First-principles data

r2SCAN run on cubic double perovskite BiBr6Cs2In finished: formation energy = -1.35 eV/atom
r2SCAN run on V2ReRu (Fm-3m) finished: magnetic moment = 0.16 μB/atom
r2SCAN run on Cu4Gd4Rb2S9 (C2/m) finished: magnetic moment = 0.00 μB/atom
HSE06 run on HfI3 (hafnium triiodide) (C2/m) finished: volume = 41.6 Å³/atom
PBEsol run on AcF6La (P2_1/m) finished: Debye mean of the sound speeds = 2.62 km/s, highest sound speed in any direction = 5.40 km/s, lowest sound speed in any direction = 2.03 km/s, acoustic impedance of a polycrystal = 30.6 MRayl, least lattice thermal conductivity at 300 K by Cahill's model = 0.79 W/(m K)
vdW-DF3-opt2 run on 1T-hafnium disulfide finished: volume = 21.9 Å³/atom
r2SCAN run on O3-NaO2Sc (R-3m) finished: bulk modulus = 115 GPa
r2SCAN run on Hf2Tc3W (Ama2) finished: volume = 17.1 Å³/atom
r2SCAN run on BiCa2 (I4/mmm) finished: formation energy = -0.93 eV/atom
r2SCAN run on B3Re4V3 (P6_3mc) finished: density = 13.57 g/cm³, cohesive energy = 6.73 eV/atom, states at Fermi level = 0.585 per eV per atom
r2SCAN run on Ti3HgN (Cmcm) finished: density = 8.09 g/cm³, cohesive energy = 4.81 eV/atom, states at Fermi level = 0.598 per eV per atom
r2SCAN+rVV10 run on Cd3Se4Tl2 (C222), no spin finished: formation energy = -0.54 eV/atom